{"compound": "V5Ge", "space_group": "Cmmm", "method": "r²SCAN", "formation energy per atom [eV atom⁻¹]": -0.22}
{"compound": "Nb2Pb2O7", "space_group": "C2/m", "method": "LAK", "remark": "doubtful: it includes the strain energy of another functional's geometry", "formation energy per atom [eV atom⁻¹]": -2.49}